hydroxylated monoclinic HfO2(-111) slab carrying 2.3 terminal OH groups, 2.3 bridging OH groups and 2.3 H2O molecules per square nanometer of surface, surface O atom (bonded to H and Hf, and to Zr of the adsorbate; 0.1 Å below the adsorbate-free surface's top heavy atom) beside the adsorbed product of the step O-H* + Zr(NMe2)4 → O-Zr(NMe2)3* + HNMe2, adsorption density 0.76 nm⁻² / r2SCAN ΔSCF on r2SCAN+rVV10 geometries (remark: its lab check passed, but had no case like this; the product may have lower forms) / core-level O 1s binding energy (from the vacuum level of the adsorbate-free surface, calibrated to one measured line) 536.52 eV / core-level O 1s binding-energy shift (relative to the substrate's own line) 1.78 eV / initial-state part of the O 1s shift (relative to the substrate's own line) 0.83 eV / final-state (screening) part of the O 1s shift (relative to the substrate's own line) 0.95 eV
α-cristobalite SiO2(101) surface with 4.9 single silanol groups per nm², O atom (in a molecule with no bond to the surface; bonded to C; one of 6 alike) of intact adsorbed dicobalt hexacarbonyl tert-butylacetylene, adsorption density 0.61 nm⁻² / r2SCAN ΔSCF on r2SCAN+rVV10 geometries (remark: its lab check passed, but had no case like this) / core-level O 1s binding energy (from the vacuum level of the adsorbate-free surface, calibrated to one measured line) 539.13 eV / core-level O 1s binding-energy shift (relative to the substrate's own line) 1.16 eV / initial-state part of the O 1s shift (relative to the substrate's own line) 1.85 eV / final-state (screening) part of the O 1s shift (relative to the substrate's own line) -0.69 eV
pristine surface of amorphous Al2O3, surface O atom (bonded to 3 Al; 1.3 Å below the adsorbate-free surface's top heavy atom) beside intact adsorbed acetic acid, adsorption density 0.90 nm⁻² / r2SCAN ΔSCF on r2SCAN+rVV10 geometries (remark: one small patch, and a learned potential made the glass; at best metastable, as a reacted form is lower) / core-level O 1s binding energy (from the vacuum level of the adsorbate-free surface, calibrated to one measured line) 537.33 eV / core-level O 1s binding-energy shift (relative to the substrate's own line) 0.46 eV / initial-state part of the O 1s shift (relative to the substrate's own line) 0.31 eV / final-state (screening) part of the O 1s shift (relative to the substrate's own line) 0.15 eV
hydroxylated m-ZrO2(001) at a bridging OH coverage of 7.5 nm⁻², O atom (in C5H7O2; bonded to C, and to Zr of the surface) of reacted acetylacetone (enol) (split into C5H7O2 (on Zr) and H (on O)), adsorption density 0.93 nm⁻² / HSE06 ΔSCF on r2SCAN+rVV10 geometries (remark: its lab check passed, but had no case like this; other products may be lower) / core-level O 1s binding energy (from the vacuum level of the adsorbate-free surface, calibrated to one measured line) 536.22 eV / core-level O 1s binding-energy shift (relative to the substrate's own line) 1.17 eV
hydroxylated anatase TiO2(001), with 4.7 terminal OH per nm², O atom (in HI2OTi; bonded to H and Ti, and to Ti of the surface; donating an H bond to O) of the adsorbed product of the step O-TiI3* + H2O → O-TiI2(OH)* + HI (earlier: TiI4 binds at O-H and loses I as HI), coverage 0.78 per nm² / PBEsol ΔSCF on r2SCAN+rVV10 geometries (remark: its lab check passed, but had no case like this; the real surface's full reconstruction is left out; the product may have lower forms) / core-level O 1s binding energy (from the vacuum level of the adsorbate-free surface, calibrated to one measured line) 536.46 eV / core-level O 1s binding-energy shift (relative to the substrate's own line) 0.77 eV
hydroxylated ZnO(10-10) surface of wurtzite with 3.0 terminal OH, 3.0 bridging OH and 3.0 H2O molecules per nm², surface O atom (bonded to H and Zn, and to In of the adsorbate; donating an H bond to O; level with the adsorbate-free surface's top heavy atom) beside the adsorbed product of the step O-H* + InMe3 → O-InMe2* + CH4, adsorption density 0.75 nm⁻² / HSE06 ΔSCF on r2SCAN+rVV10 geometries (remark: its lab check passed, but had no case like this; the product may have lower forms) / core-level O 1s binding energy (from the vacuum level of the adsorbate-free surface, calibrated to one measured line) 535.67 eV / core-level O 1s binding-energy shift (relative to the substrate's own line) 0.72 eV